Formula	Symmetry	Method	Result
ordered La3In0.5Al0.5	P4/mmm, tetragonal	DFT-r2SCAN	interband ε2 (3 eV) 8.7; interband ε2 (5 eV) 6.9
NiTiSnSe3	P2_1/m, monoclinic	r2SCAN+rVV10	interband ε2 (0.5 eV) 10; interband ε2 (0.75 eV) 8.6; interband ε2 (1 eV) 22; interband ε2 (1.25 eV) 22; interband ε2 (1.5 eV) 16; interband ε2 (2 eV) 12
TaIr2Zn	I4/mmm, tetragonal	DFT-r2SCAN	interband ε2 (0.5 eV) 3.5; interband ε2 (0.75 eV) 4.7; interband ε2 (1 eV) 6.8; interband ε2 (1.25 eV) 10; interband ε2 (1.5 eV) 13; interband ε2 (2 eV) 18
LaIr3B2	P6/mmm	DFT-r2SCAN	interband ε2 (3 eV) 15; interband ε2 (5 eV) 9.1
Y2PTe	R3m	r2SCAN+rVV10	interband ε2 (3 eV) 6.9; interband ε2 (5 eV) 8.3
Ca2MgZn4In3	P-4m2, tetragonal	DFT-r2SCAN	interband ε2 (3 eV) 15; interband ε2 (5 eV) 4.0
BaLa5Se6	C2/m, monoclinic	r2SCAN+rVV10	interband ε2 (3 eV) 0.99; interband ε2 (5 eV) 8.1
PuPdPt2	P4/mmm	DFT-r2SCAN	interband ε2 (3 eV) 28; interband ε2 (5 eV) 12
Ag4F3	Amm2, orthorhombic	DFT-r2SCAN	interband ε2 (0.5 eV) 5.6; interband ε2 (0.75 eV) 2.5; interband ε2 (1 eV) 3.1; interband ε2 (1.25 eV) 1.7; interband ε2 (1.5 eV) 3.4; interband ε2 (2 eV) 3.3
Mg2HfNb3N6	C2/m, monoclinic	DFT-r2SCAN	interband ε2 (0.5 eV) 9.0; interband ε2 (0.75 eV) 33; interband ε2 (1 eV) 25; interband ε2 (1.25 eV) 22; interband ε2 (1.5 eV) 19; interband ε2 (2 eV) 8.4
LuPtSn	P-62m, hexagonal	DFT-r2SCAN	interband ε2 (0.5 eV) 8.5; interband ε2 (0.75 eV) 8.3; interband ε2 (1 eV) 13; interband ε2 (1.25 eV) 22; interband ε2 (1.5 eV) 33; interband ε2 (2 eV) 21
Sr5Ga6	Cmmm	DFT-r2SCAN	interband ε2 (0.5 eV) 25; interband ε2 (0.75 eV) 23; interband ε2 (1 eV) 14; interband ε2 (1.25 eV) 18; interband ε2 (1.5 eV) 19; interband ε2 (2 eV) 12